ordered MnSi0.5Ge0.5 (space group P2_1)
functional: r²SCAN
remark: doubtful
formation energy: -0.18 eV per atom

NNbZr2 (space group Immm)
functional: rMS-RPBEl
remark: doubtful: it includes the strain energy of another functional's geometry
formation energy: -0.74 eV per atom

SnGe5Se6 (space group P2/m)
functional: r²SCAN
formation energy: -0.17 eV per atom

Cu2SSe3SiZn (space group Cm)
functional: r²SCAN
formation energy: -0.53 eV per atom